We ran CCSD(T)//ωB97X-D3(BJ) on gaseous MoCl(NCMe) (name: (acetonitrile)chloromolybdenum) (remark: not checked against measurements) and found that its anion vertical detachment energy is 1.68 eV.
When a Zn atom (bonded to 4 O; 2.87 Å from the defect) at an O vacancy holding two H (charge 0; as two H on metals; the missing O was bonded to 3 In and 1 Zn; nearest metals In at 2.1 Å, In at 2.1 Å, In at 2.1 Å, In at 3.3 Å and In at 3.8 Å) in In-Ga-Zn oxide (amorphous, 4:1:1 metal atomic ratio) is calculated with HSE06 on r2SCAN geometries (remark: such values missed their lab check; a learned potential made the glass; includes a lasting rearrangement of the glass), the quadrupole coupling C_Q of ⁶⁷Zn is -25.0 MHz.
We ran PBEsol on r2SCAN+rVV10 geometries on an unsupported 6-cation-layer HfO$_2$ (001) slab cleaved from the tetragonal P42/nmc phase (indexed with a = 3.6 Å, b = 3.6 Å, c = 5.2 Å, coverage of 1 H$_2$O per 25 Å² on each surface) (remark: the same calculation in r2SCAN+rVV10 missed its lab check; the film left that phase as it relaxed, and what it became depends on the search) and found that its energy change from the bare film (per H2O taken up, negative if favorable) is -2.146 eV.
When 3-hexyne adsorbed on TiN(111), with a full layer of O in the places of the next N, and H on one O in three (0.93 nm² cell) is calculated with optB88-vdW//r2SCAN+rVV10 (remark: not checked against measurements), the molecular adsorption energy (negative if bound) is -0.98 eV.
When interstitial H paired with interstitial N in aluminium (No. 225) (supercell size: 108 sites) is calculated with RPBE on rescaled r2SCAN geometries (remark: not checked against measurements; takes r2SCAN's k-mesh correction, which is too large for this functional), the binding energy (of the most stable configuration found, positive if they attract) is 0.118 eV.
When the band of the antisymmetric deformation of SiH3 bonded to Si (2 modes per cell) at the reacting site before the step SiH3* → SiH* + H2(g) (at two bonded surface atoms (Si-SiH3 and Si-H)) on otherwise H-covered Si(110) (1.3 nm² cell) is calculated with r2SCAN+rVV10, the harmonic wavenumber (intensity-weighted mean) is 938 cm-1 and the harmonic wavenumber with D in place of H is 672 cm-1.
When B on Ga's site in ZnInGaO4 (R3m) (ordered model, charge +2, B relaxed off the site) is calculated with HSE06, the distance from B to O (the 5th nearest O among the neighbors of B and of its starting site) is 2.35 Å and the stretching force constant between B and O (the 5th nearest O among the neighbors of B and of its starting site) is 1.9 eV/Å².
We ran transition-state theory on rev-vdW-DF2 on r2SCAN+rVV10 geometries on an individual F atom on a suspended single-layer h-BN membrane with an isolated boron monovacancy (remark: not checked against measurements; only between two bound sites, not for getting free; leaving the opening costs more; rough, by a factor of ten or more; no tunnelling) and found that its log10 of the rate of crossing the barrier through the sheet in s⁻¹ (from where it lands, 25 °C) is -3.7 and its log10 of the rate of crossing the barrier through the sheet in s⁻¹ (from where it lands, 400 °C) is 5.4.
We ran harmonic transition-state theory on r2SCAN+rVV10//rev-vdW-DF2 on the reaction Mo(N(CH3)2)4* → Mo(CH3NCH2)(N(CH3)2)3* + H* on Mo(110) precovered with 9.1 NH per nm² (1.75 nm² surface supercell) (remark: the same calculation in rev-vdW-DF2 missed its lab check on clean surfaces' barriers; the layer rearranges into a higher form than its reference, and a lower one may exist; may be too fast, as any rise to the separated fragments isn't counted) and found that its log10 of the forward rate constant in s⁻¹ (200 °C) is 7.8, its log10 of the forward rate constant in s⁻¹ (300 °C) is 8.6, its log10 of the forward rate constant in s⁻¹ (400 °C) is 9.2 and its log10 of the reaction probability per collision from the gas (300 °C, if the layer doesn't block it) is -0.1.
We ran PBE0-D3(BJ) on gaseous AlH(NMe2)2 and found that its Al-H distance (centre to ligand) is 1.580 Å, its Al-N distance (centre to ligand) is 1.777 Å, its intrinsic atomic orbital charge on the central Al is 1.00 e and its Bader charge on the central Al is 2.35 e.
When cyclo[CCHCHCHCH] on the Al termination of θ-CuAl$_2$(001) is calculated with r2SCAN+rVV10//rev-vdW-DF2 (remark: the same calculation in rev-vdW-DF2 missed its lab check), the formation energy (against CH4(g) and H2(g)) is 5.70 eV.
When V_O in amorphous In-Ga-Zn-O (In:Ga:Zn = 4:2:3 at. ratio) (168-atom cell, configuration 2) is calculated with HISS (remark: a learned potential made the glass; not checked against measurements), the transition level below conduction band (+2/0, between each charge's most stable site) is 0.14 eV.
We ran r2SCAN+rVV10 on Y-doped antipolar orthorhombic Pbca Hf$_{0.5}$Zr$_{0.5}$O$_2$ with 18.8% Y on the cation sites and 4.69% charge-compensating O vacancies on the O sites (zero external stress, random alloy modelled by one Hf$_{13}$Zr$_{13}$Y$_6$O$_{61}$ SQS) (remark: not checked against measurements; the polar phase is strongly distorted; a more distorted form of the stress-free polar phase is lower; the antipolar phase is strongly distorted; a more distorted form of the stress-free antipolar phase is lower) and found that its energy relative to the polar Pca21 phase is -24.3 meV per formula unit.
When gaseous SbO(OH)2 (name: dihydroxooxoantimony) is calculated with CCSD(T)//ωB97X-D3(BJ) (remark: not checked against measurements), the vertical ionization energy is 10.58 eV, the adiabatic ionization energy (the cation is rearranged) is 9.24 eV, the vertical electron affinity is 3.10 eV, the adiabatic electron affinity is 3.50 eV and the anion vertical detachment energy is 3.79 eV.
When the reaction W(OH)3(g) + e⁻ → W(OH)2⁺(g) + OH⁻(g) + e⁻ is calculated with ωB97M-V//ωB97X-D3(BJ) (remark: not checked against measurements; a ground state's spin is unsure), the thermochemical threshold energy at 0 K is 9.60 eV.
When the gas-phase dissociative ionization e⁻ + Pt(CO)2(SMe2) → Pt(CO)2⁺ + Me2S + 2 e⁻ is calculated with PBE0-D3(BJ)//ωB97X-D3(BJ) (remark: not checked against measurements), the thermochemical threshold energy at 0 K is 9.85 eV.